Calculated properties

Task: estimate the r2SCAN+rVV10 result for Rb₂KTlCl₄ (R3m).
Answer: net moment 0.0 μB/atom

Q: What does r2SCAN, of the electrons alone, at long wavelengths give for AgInSn2S4 (C2/m)?
A: The birefringence is 0.359 and the refractive index is 3.324.

Q: What does r2SCAN give for Li₈Sr₂Cu₃N₅ (Cmmm)?
A: The net moment is 0.0 μB/atom.

Q: What does HSE06 give for BaSn₄Te₅ (I4/m)?
A: The computed least direct gap is 1.10 eV.

Task: estimate the AMSET in r2SCAN with spin-orbit coupling result for Ra2Pb(BO3)2 (C2/m) (temperature: 300, carriers: holes, doping: 19).
Answer: Seebeck coefficient with 10¹⁹ holes per cm³ at 300 K by AMSET 388 μV/K

Task: estimate the HSE06 result for ZnGaBS4 (I-4).
Answer: energy of formation -0.7 eV/atom

Task: estimate the G0W0 with the Bethe-Salpeter equation (from r2SCAN) result for CsAuS (Cmcm).
Answer: energy of the lowest direct exciton by G0W0 and the Bethe-Salpeter equation 3.24 eV and computed binding energy of the exciton that the optical gap counts 0.42 eV

Q: What does PBEsol give for Hf₂Ga (I4/mcm)?
A: The phonon-limited resistivity at 300 K is 33 μΩ cm.